{"compound": "monoclinic AsTe3", "space_group": "C2", "method": "r2SCAN+rVV10", "net magnetization [μB/atom]": 0.00}
{"compound": "monoclinic PbSnP2S6", "space_group": "P21", "method": "HSE06+D3", "net magnetization [μB/atom]": 0.00}
{"compound": "L12 ScPd3", "space_group": "Pm-3m", "method": "DFT (r2SCAN)", "net magnetization [μB/atom]": 0.00}
{"compound": "Gd2Ir6C", "space_group": "Fm-3m", "method": "DFT (r2SCAN)", "remark": "the magnetic order is undecided", "net magnetization [μB/atom]": 0.00}
{"compound": "hexagonal NdNiSb (neodymium nickel antimonide)", "space_group": "P63mc", "method": "DFT (r2SCAN)", "remark": "4f moments left out", "net magnetization [μB/atom]": 0.00}
{"compound": "rhombohedral ScZrN2 (scandium zirconium nitride)", "space_group": "R-3m", "method": "hybrid DFT (HSE06)", "net magnetization [μB/atom]": 0.00}
{"compound": "AuZr3N2", "space_group": "Cmcm", "method": "DFT (r2SCAN)", "net magnetization [μB/atom]": 0.00}
{"compound": "monoclinic NpO3 (neptunium trioxide)", "space_group": "C2/c", "method": "DFT (r2SCAN)", "net magnetization [μB/atom]": 0.00}
{"compound": "KVF6", "space_group": "R-3m", "method": "DFT (r2SCAN)", "net magnetization [μB/atom]": 0.00}
{"compound": "CaMgSi2O6", "space_group": "P-1", "method": "DFT (r2SCAN)", "net magnetization [μB/atom]": 0.00}
{"compound": "half-Heusler YPdSb", "space_group": "F-43m", "method": "r2SCAN+rVV10", "net magnetization [μB/atom]": 0.00}
{"compound": "cubic Y8Sb7 (yttrium antimonide)", "space_group": "Fm-3m", "method": "DFT (r2SCAN)", "net magnetization [μB/atom]": 0.00}
{"compound": "Heusler Pd2ZrAl", "method": "DFT (r2SCAN)", "net magnetization [μB/atom]": 0.00}
{"compound": "orthorhombic SnTeO5", "space_group": "C2221", "method": "DFT (r2SCAN)", "net magnetization [μB/atom]": 0.00}
{"compound": "orthorhombic LaPdIn2 intermetallic", "space_group": "Cmcm", "method": "DFT (r2SCAN)", "net magnetization [μB/atom]": 0.00}
{"compound": "1T-niobium disulfide", "space_group": "P-3m1", "method": "DFT (PBE)", "net magnetization [μB/atom]": 0.00}
{"compound": "Ba3Te4I2", "space_group": "C2/c", "method": "r2SCAN+rVV10", "net magnetization [μB/atom]": 0.00}
{"compound": "rhombohedral PtGaAl intermetallic", "space_group": "R-3m", "method": "DFT (r2SCAN)", "net magnetization [μB/atom]": 0.00}
{"compound": "trigonal MgSb2O6 (magnesium antimonate)", "space_group": "P-31m", "method": "DFT (r2SCAN)", "net magnetization [μB/atom]": 0.00}
{"compound": "orthorhombic Li3AgRe4O8F16", "space_group": "Pmm2", "method": "r2SCAN+rVV10", "net magnetization [μB/atom]": 0.00}
{"compound": "trigonal HgZr2AsTe2", "space_group": "P-3m1", "method": "DFT (r2SCAN)", "net magnetization [μB/atom]": 0.00}
{"compound": "tetragonal Hf3Rh4HgCd intermetallic", "space_group": "I4mm", "method": "r2SCAN+rVV10", "net magnetization [μB/atom]": 0.00}
{"compound": "orthorhombic PaC (protactinium monocarbide)", "space_group": "Pmm2", "method": "r2SCAN+rVV10", "net magnetization [μB/atom]": 0.00}
{"compound": "scheelite yttrium lithium fluoride", "method": "r2SCAN+rVV10", "net magnetization [μB/atom]": 0.00}